DFT results

BLYP run on YTe2I2, nanosheet finished: ionization energy = 5.35 eV
PBEsol run on ordered AlTe0.5Se0.5, nanosheet finished: ionization energy = 5.56 eV
PBE+SOC run on WSSe, sheet, -2% biaxial strain in its plane (remark: doubtful) finished: ionization energy = 4.75 eV
HSE06 run on ordered W0.5Mo0.5Te2, nanosheet, biaxial strain ε∥ = -1.6% finished: ionization energy = 5.04 eV
r2SCAN run on HfO2, nanosheet finished: ionization energy = 8.26 eV
revPBE run on ZrS2, sheet finished: ionization energy = 6.44 eV
PBE run on InSbSe3, nanosheet (remark: doubtful) finished: ionization energy = 5.07 eV
rVV10 run on AsSb3Se3Te3, nanosheet (remark: doubtful) finished: ionization energy = 5.26 eV
HSE06@PBE run on PbO, nanosheet, biaxial strain ε∥ = -1% finished: ionization energy = 5.43 eV
PBEsol run on ordered WS1.5Se0.5, nanosheet, +0.5% in-plane uniaxial strain perpendicular to the shortest lattice vector (remark: doubtful) finished: ionization energy = 5.38 eV
RPBE run on LuTaS2Se2, nanosheet, biaxial strain ε∥ = +1% (remark: doubtful) finished: ionization energy = 5.72 eV
PW91 run on NiO2, sheet, -1.5% biaxial strain in its plane finished: ionization energy = 8.28 eV
HSE06 run on GeSe, nanosheet finished: ionization energy = 4.43 eV
LDA run on Sb2S3, nanosheet, -2% in-plane uniaxial strain perpendicular to the shortest lattice vector finished: ionization energy = 5.55 eV
PBE run on CuF2, nanosheet, biaxial strain ε∥ = +2.4% finished: ionization energy = 7.51 eV
PBE run on Sn2Pt2S4Te3Se, nanosheet (remark: doubtful) finished: ionization energy = 4.65 eV